Within r²SCAN, a neutral Hf vacancy in Hf2CN (space group P-3m1) (36-atom cell) is found to have a mean outward NN displacement Δr around the defect of 0.127 Å and a largest displacement of a host atom of 0.154 Å.
Within r²SCAN, neutral antisite Ta on the Hf sublattice in TaHf4C5 (space group I4/m, No. 87) (30-atom cell) is found to have a mean outward NN displacement Δr around the defect of -0.036 Å and a largest displacement of a host atom of 0.040 Å.
A neutral vacancy on the N sublattice (site 2 of 4) in alpha-Si3N4 (space group P31c, No. 159) (28-atom cell) was studied in PBEsol, where its mean outward NN displacement Δr around the defect equals -0.076 Å and its largest displacement of a host atom equals 0.083 Å.
Within PBE, a neutral Co-on-V antisite in VCoSi (space group F-43m) (24-atom cell) is found to have a mean outward NN displacement Δr around the defect of -0.015 Å and a largest displacement of a host atom of 0.015 Å.
Within PBE, a neutral vacancy on the Zr sublattice in ZrBaO3 (space group I4/mcm, No. 140) (30-atom cell) is found to have a mean outward NN displacement Δr around the defect of 0.095 Å and a largest displacement of a host atom of 0.167 Å.
A neutral vacancy on the S sublattice (site 4 of 7) in ZnS (space group Cm, No. 8) (42-atom cell) was studied in PBEsol, where its mean outward NN displacement Δr around the defect equals -0.311 Å and its largest displacement of a host atom equals 0.585 Å.
A neutral vacancy on the Ge sublattice (5-fold site) in TiLaGe2 (space group Cmcm, No. 63) (32-atom cell) was studied in PBEsol, where its mean outward NN displacement Δr around the defect equals -0.095 Å and its largest displacement of a host atom equals 0.226 Å.
A neutral vacancy on the S sublattice in tetragonal ZrOS (space group P4/nmm, No. 129) (48-atom cell) was studied in PBE, where its mean outward NN displacement Δr around the defect equals -0.045 Å and its largest displacement of a host atom equals 0.111 Å.
A neutral vacancy on the Si sublattice in AlYSi (space group Cmcm, No. 63) (36-atom cell) was studied in r²SCAN, where its mean outward NN displacement Δr around the defect equals -0.010 Å and its largest displacement of a host atom equals 0.067 Å.
A neutral Ga vacancy (next to 4 As) in Ga2AsSb (space group R3m) (32-atom cell) was studied in PBEsol, where its mean outward NN displacement Δr around the defect equals -0.194 Å and its largest displacement of a host atom equals 0.308 Å.
Within PBE, neutral antisite Ni on the Si sublattice in Ni2ScSi2 (space group I4/mmm, No. 139) (25-atom cell) is found to have a mean outward NN displacement Δr around the defect of -0.001 Å and a largest displacement of a host atom of 0.040 Å.
A neutral vacancy on the Ti sublattice in ordered Hf0.5Ti0.5SSe (space group P2/m, No. 10) (24-atom cell) was studied in PBE+D3(BJ), where its mean outward NN displacement Δr around the defect equals 0.016 Å and its largest displacement of a host atom equals 0.101 Å.